{"formula": "MgInAlF6", "sg": "P312", "xc": "r2SCAN meta-GGA", "rms displacement along one axis (In, 0 K) [pm]": 5.6, "rms displacement along one axis (In, 300 K) [pm]": 17.8}
{"formula": "triclinic RbCrCl3", "sg": "P-1, no. 2", "xc": "r2SCAN+U+rVV10", "vibrational free energy (50 K) [meV/atom]": 26, "vibrational free energy (100 K) [meV/atom]": 20, "vibrational free energy (200 K) [meV/atom]": -5, "vibrational free energy (298 K) [meV/atom]": -41, "vibrational free energy (600 K) [meV/atom]": -193, "vibrational free energy (1000 K) [meV/atom]": -455}
{"formula": "cubic rubidium hexafluoronickelate(IV) (Rb2NiF6)", "sg": "Fm-3m, no. 225", "case": "electrons", "xc": "r2SCAN+U with spin–orbit coupling", "remark": "The electrons are so heavy that they may hop rather than move in bands, which the calculation assumes", "Seebeck coefficient at 300 K (doping 1e+18 per cm³) [μV/K]": -741, "Seebeck coefficient at 300 K (doping 1e+19 per cm³) [μV/K]": -543, "Seebeck coefficient at 300 K (doping 1e+20 per cm³) [μV/K]": -346, "Seebeck coefficient at 300 K (doping 1e+21 per cm³) [μV/K]": -160}
{"formula": "tetragonal Ag2HgGeS4", "sg": "I-42m, no. 121", "case": "holes", "xc": "r2SCAN with spin–orbit coupling", "remark": "The undoped crystal's own electrons and holes change the coefficient by 10 μV/K or more up to 10¹⁸ per cm³ at 600 K and up to 10¹⁹ at 900 K, and the second set's often at heavier doping and lower temperature too. Those values, of which some even have their sign reversed, hang on the gap, and on giving electrons and holes the same relaxation time. r2SCAN usually makes a gap too narrow. HSE06 gives these bands a gap of 1.22 eV", "Seebeck coefficient at 600 K (doping 1e+18 per cm³) [μV/K]": 476, "Seebeck coefficient at 600 K (doping 1e+19 per cm³) [μV/K]": 523, "Seebeck coefficient at 600 K (doping 1e+20 per cm³) [μV/K]": 332, "Seebeck coefficient at 600 K (doping 1e+21 per cm³) [μV/K]": 156}